Calculated properties

When the recoil ejection of F from the surface of initially adsorbate-free Mo(110) slab with F added at an areal density of 21.5 nm⁻² (kick along the outward normal to the F atom, which has 1 F-Mo bond to the surface and is outermost, 0.84 nm² cell at 0 K) is calculated with r²SCAN molecular dynamics (remark: this method missed its lab check on differences between elements' cohesive energies; from the kinematics of one elastic head-on hit from behind, so not a sputtering threshold), the He ion energy at which the maximum energy transfer equals the threshold recoil energy is 9.72 eV, the Ne ion energy at which the maximum energy transfer equals the threshold recoil energy is 5.59 eV, the Ar ion energy at which the maximum energy transfer equals the threshold recoil energy is 6.39 eV, the Kr ion energy at which the maximum energy transfer equals the threshold recoil energy is 9.27 eV, the Xe ion energy at which the maximum energy transfer equals the threshold recoil energy is 12.6 eV and the knock-on threshold (incident electron energy) is 46.3 keV.